Compound; Symmetry; Method; Result; observed
tetragonal tetraberyllium boride (Be4B); P4/nmm, #129; PBE0; "isotropic shear modulus 157 GPa; E (polycrystalline average) 344 GPa; orientation-averaged Poisson's ratio 0.0965; elastic tensor component C11 391 GPa; elastic tensor component C12 -12.5 GPa; elastic tensor component C13 54.1 GPa"; shear modulus = 135 GPa (ceramic, contains BeO and BeB2 impurities, some porosity), Poisson's ratio = 0.094 (ceramic, 1.5% voids)
α-FeP4; P21/c; BLYP; ΔHf -0.26 eV/atom; -
HgIn2Te4; I-42m; r2SCANh; B0 28 GPa; bulk modulus = 29.9 GPa (defect stannite, single crystal, ultrasonic pulse superposition)
TlBiTe2; R-3m; BEEF-vdW; ΔHf -0.32 eV/atom; -